DFT results

monoclinic IGZO [P2/m], zinc antisite on the gallium site next to a lithium-for-zinc substitution (ZnGa–LiZn), Ga and Zn ordered in rows, charge +1, spin 3/2, about C1 symmetry, nucleus: In with 6 O at 2.15 to 2.24 Å, 4.45 Å from the atom with the most spin
functional: PBEsol on HSE06 geometries
e²Qq/h of ¹¹⁵In: 181 MHz
∫(ρ↑ − ρ↓) dV over the atom's Voronoi cell: 0.000 electrons

cubic indium oxide, interstitial nitrogen (N<sub>i</sub>), charge +2, spin 1/2, about C1 symmetry, nucleus: In with 6 O at 2.09 to 2.27 Å, 2.6 Å from the atom with the most spin
functional: HSE06
e²Qq/h of ¹¹⁵In: 287 MHz
EFG asymmetry (V<sub>xx</sub> − V<sub>yy</sub>)/V<sub>zz</sub>: 0.33
∫(ρ↑ − ρ↓) dV over the atom's Voronoi cell: 0.004 electrons
local s-channel spin population (PAW-sphere projection): 0.003 electrons
site-projected net spin of p character (PAW sphere): 0.002 electrons

cassiterite (tin dioxide), indium-for-tin substitution next to an aluminum-for-tin substitution (InSn–AlSn), charge -1, spin 1/2, about Cs symmetry, nucleus: In with 6 O at 2.11 to 2.31 Å, part of the defect, 2.31 Å from the atom with the most spin
functional: r2SCAN on HSE06 geometries
e²Qq/h of ¹¹⁵In: 152 MHz
∫(ρ↑ − ρ↓) dV over the atom's Voronoi cell: -0.005 electrons

monoclinic hafnium oxide, interstitial lithium next to an indium-for-hafnium substitution (Li<sub>i</sub>–In<sub>Hf</sub>), charge -1, spin 1/2, about C1 symmetry, nucleus: In with 7 O at 2.14 to 2.42 Å and 1 Li at 2.42 Å, part of the defect, 4.95 Å from the atom with the most spin
functional: DD-PBE0 on HSE06 geometries
remark: this charge is never the stable one
e²Qq/h of ¹¹⁵In: 87.7 MHz
∫(ρ↑ − ρ↓) dV over the atom's Voronoi cell: 0.000 electrons